Computed values

Within revTPSS, Fe2Co5Si (R-3m, No. 166) is found to have a ΔE_f of -0.23 eV atom⁻¹.
Within r2SCAN meta-GGA, the (201) facet of MgZr2Be2 (P4/mbm, No. 127) is found to have a surface energy per unit area of 1.83 J/m².
Within r2SCAN meta-GGA, the (10-10) facet of ordered Mg0.75Zn0.25S (P3m1, No. 156) is found to have a surface energy per unit area of 0.59 J/m².
BiNiSe (P213) was studied in r2SCAN, for its lowest face, where its surface energy γ equals 0.49 J/m² and its WF equals 4.39 eV.
Within r2SCAN+U, YCu3Cr4O12 (Im-3) is found to have a highest magnetic moment on any atom of 2.21 μ_B, a μ_0M of 0.00 T and a FM stabilisation energy against the most favourable competing order of -120 meV per magnetic atom.
NaAg7Mg16Al8Te32 (I-42m, No. 121) was studied in HSEsol, where its V/N equals 31.7 Å^3/atom.
Within r2SCAN+U, TaVO5 (Pnma, No. 62) is found to have a bulk modulus B of 124 GPa.
Within r2SCAN+U, huntite-type NdFe3(BO3)4 (remark: 4f levels left out) is found to have a calculated E_g of 2.65 eV.
Hf3Se5 (P31m, No. 157) was studied in r2SCAN+D4, where its calculated E_g equals 0.00 eV.
Ba3V2O3S4 (P6_3, No. 173) was studied in r2SCAN meta-GGA, where its calculated E_g equals 0.32 eV.
Within HSE06 hybrid DFT, TlAl7Si16O40(O2)4 (P1) is found to have a calculated band-gap energy (incl. SOC) of 5.07 eV.
Neutral V_S in CdBeS2 (Pna2_1, No. 33) (S-rich conditions) was studied in r2SCAN meta-GGA, where its E_f equals 3.24 eV.
The (001) facet of Sc2MgSi2 (P4/mbm, No. 127) was studied in r2SCAN meta-GGA, where its r2SCAN E_ads(CH4, molecular) equals -0.08 eV.
The (01-15) surface of Ta2NbC2 (R-3m) was studied in DFT (PBEsol), where its surface energy per unit area equals 2.32 J/m².
MoCr2 (Fd-3m, No. 227) was studied in r2SCAN meta-GGA, where its bulk modulus B equals 273 GPa.
As measured, ZnGeP2 (I-42d) has a formation enthalpy of -96.7 kJ/mol. Within r2SCAN meta-GGA, chalcopyrite-type ZnGeP2 is found to have a ΔE_f of -0.29 eV atom⁻¹.